compound, system, functional, remark, contribution of the assigned motion to the band [%]
α-cristobalite SiO2(101) with 4.9 single silanols per nm², "band of the umbrella of CH3 bonded to C (mixed with the wag of CH2 bonded to C and N; 3 modes per cell) at the reacting site after the step O-SiMe3* + SiH2(NEt2)2 → O-SiH2(NEt2)* + SiMe3(NEt2) (earlier: SiMe3(NMe2) binds at O-H and loses NMe2 as HNMe2), 1.6 nm² cell", r²SCAN+rVV10, the product may have lower forms, 59